Calculated properties

wurtzite ZnO, Ge$_{\mathrm{Zn}}$, charge state +2, free-carrier scattering neglected, defect concentration 1 × 10²⁰ cm⁻³, directionally averaged by PBEsol (partly with r2SCAN force constants) + T-matrix and Boltzmann transport (remark: the same calculation in r2SCAN missed its lab check on dopants that give free carriers; the defect's scattering is probably a little low) => relative lowering of the 300 K lattice thermal conductivity 21 %, additional thermal resistivity at 300 K 5.8 m K/kW
amorphous Al$_{2}$O$_{3}$ slab with an areal density of 7.2 OH per nm², etch step *Al + *OH + HF(g) + NH3(g) → *Al-F + H2O(g) + NH3(g) (HF turning OH into H2O, with NH3 as the proton's relay), surface unit cell of 1.11 nm² by r2SCAN+rVV10 (remark: one patch of a glass that a learned potential made; the surface is metastable, as it has a lower form) => r(Al–F) for the newly formed bond, product 1.66 Å
gas-phase electron-impact dissociative ionization e + C$_{2}$F$_{6}$ → CF$_{3}$⁺ + CF$_{3}$ + 2e, parent molecule: hexafluoroethane by CCSD(T)//ωB97X-D3(BJ) => minimum energy thermochemically required for the reaction at 0 K 13.23 eV
a-Si$_{3}$N$_{4}$ surface bearing 4.3 NH$_{2}$ groups and 4.3 NH groups per nm², tris(cyclopentadienyl)lanthanum adsorbed, 1.16 nm² surface unit cell by transition-state theory on ωB97M-V//r2SCAN+rVV10 (remark: not checked against measurements; one patch of a glass that a learned potential made; the slab has a lower form) => activation energy of non-dissociative desorption at 250 °C (Arrhenius) 1.57 eV, log10 of the molecular desorption rate constant in s⁻¹ at 150 °C 0.1, log10 of the molecular desorption rate constant in s⁻¹ at 250 °C 3.7, log10 of the molecular desorption rate constant in s⁻¹ at 350 °C 6.1, log10 of the molecular desorption rate constant in s⁻¹ at 450 °C 7.8
ZrN (space group No. 225), Cl bound to the Zr vacancy, Cl with 6 N and 4 Zr neighbors by RPBE on rescaled r2SCAN geometries (remark: not checked against measurements; the small cell strains the interstitial, raising its energy) => interstitial Cl–vacancy binding energy without zero-point correction (positive = attractive) 3.09 eV, Cl–vacancy binding energy (relative to interstitial Cl, positive for attraction, with r2SCAN ZPE correction) 3.11 eV
InNi$_{2}$Y$_{2}$ (space group No. 65), r²SCAN meta-GGA geometry, axes labelled b, a, c from longest to shortest by PBEsol + Boltzmann transport with a constant mean free path (remark: not checked against measurements) => [ρ(B) − ρ(0)]/ρ(0) (orbital, B ⊥ J, mean of three axes, Bλ = 100 T nm) 1.9 %, [ρ(B) − ρ(0)]/ρ(0) (orbital, B ⊥ J, mean of three axes, Bλ = 1000 T nm) 50 %, orbital LMR at B × MFP = 100 T nm (mean of three axes) 0.79 %, orbital LMR at B × MFP = 1000 T nm (mean of three axes) 16 %
amorphous In-Ga mixed oxide with a molar In-to-Ga ratio of 1:1, O atom (neighbours In at 2.10 Å (which has 5 O), In at 2.22 Å (6 O), In at 2.30 Å (5 O), In at 2.35 Å (6 O); 2.99 Å from the defect) at an O vacancy holding one H (charge +1; as H on metal; the missing O was bonded to 2 In and 1 Ga; nearest metals In at 1.8 Å, In at 2.0 Å, Ga at 2.8 Å, In at 3.6 Å and Ga at 3.7 Å) by LAK on r2SCAN geometries (remark: such values missed their lab check; a learned potential made the glass; includes a lasting rearrangement of the glass) => nuclear quadrupole coupling constant C_Q of ¹⁷O 1.61 MHz, EFG asymmetry parameter η 0.76
amorphous InGaZnO4 with 6.9 OH per nm², C atom (in C3H8AlO2; bonded to H, O and 2 C) of the adsorbed product of the step O-AlMe(OiPr)* + H2O → O-Al(OH)(OiPr)* + CH4 (earlier: AlMe2(OiPr) monomer binds at O-H and loses Me as CH4), coverage 0.86 per nm² by HSE06 ΔSCF on r2SCAN+rVV10 geometries (remark: not checked against measurements; one small patch, and a learned potential made the glass; the surface is metastable, as it has a lower form; the product may have lower forms) => C 1s CLS (zero at C attached to H, O and 2 C in gas-phase Me2AlOiPr) -0.36 eV